- K3Ag3Sb2 (R-3m): r²SCAN heat of formation -0.43 eV/atom
- Zn5Ag (P4/mmm): MACE-MPA-0 (machine-learned potential) heat of formation -0.01 eV/atom
- IrCo2Si3 (P4/mmm): PBEsol heat of formation -0.48 eV/atom
- Sr2AuCu (R3m): r²SCAN heat of formation -0.42 eV/atom